## β-gallium oxide, (Mg_Ga + N_O) complex, q = +3, S = 1/2, O site (3 Ga neighbors, d_avg = 1.91 Å) and Ga site (6 O neighbors, d_avg = 2.00 Å), point group ~C1
PBEsol on HSE06 geometries results
net spin on all the Ga atoms: 0.04 electrons
net spin on all the Mg atoms: 0.01 electrons
net spin on all the N atoms: 0.57 electrons
net spin on all the O atoms: 0.38 electrons